Simulation summary

Crystal, Symmetry, System, Method, Remark, Formation energy [eV]
ScMnF5, C2/c, "neutral F vacancy defect (VF) (site 1 of 3), 28-atom cell, chemical potentials of the pure elements", GGA-PBEsol, -, 6.2
Zr2Ti3N5, Immm, "neutral Ti vacancy (site 1 of 2), 50-atom cell, from the pure elements", HSE06, doubtful: it includes the strain energy of another functional's geometry, 2.2
Hf2Zr5C7, R-3m, "neutral Zr vacancy (site 1 of 3), 42-atom cell, from the pure elements", r2SCAN+SOC, doubtful: it includes the strain energy of another functional's geometry, 9.8
HfTa5C6, P4/mmm, "neutral Ta vacancy defect (VTa) (site 1 of 3), 48-atom cell, chemical potentials of the pure elements", r²SCAN, -, 4.0
Mg5Ag6Al, C2/m, "neutral Al on the Ag site (AlAg) (next to 6 Ag, 1 Al and 7 Mg), 24-atom cell, chemical potentials of the pure elements", HSE06, doubtful: it includes the strain energy of another functional's geometry, 0.7
Mg3TiRh4, R-3m, "neutral Mg vacancy defect (VMg) (next to 6 Mg and 8 Rh), 32-atom cell, chemical potentials of the pure elements", PET-OMAD-S (machine-learned potential), -, 3.2
YSc2N3, P-3m1, "neutral Sc-on-Y antisite, 24-atom cell, from the pure elements", LAK, doubtful: it includes the strain energy of another functional's geometry, -0.6
FrSrF3, Pm-3m, "neutral Sr vacancy defect (VSr), 35-atom cell, chemical potentials of the pure elements", r²SCAN, -, 14.5
NiCo2Te4, I41/amd, "neutral Ni interstitial, 28-atom cell, from the pure elements", optB86b-vdW, doubtful: it includes the strain energy of another functional's geometry, 0.4
CsRbPdSe2, Imm2, "neutral interstitial O atom (O_i), 35-atom cell, chemical potentials of the pure elements", GGA-PBEsol, -, -1.2
MoRh7, Fm-3m, "neutral Rh-on-Mo antisite, 32-atom cell, Mo-rich", HSE06, doubtful: it includes the strain energy of another functional's geometry, 1.0
AuCuSn2, P1, "neutral Sn on the Cu site (SnCu) (site 1 of 3), 24-atom cell, chemical potentials of the pure elements", r2SCAN+D3(BJ), doubtful: it includes the strain energy of another functional's geometry, 0.6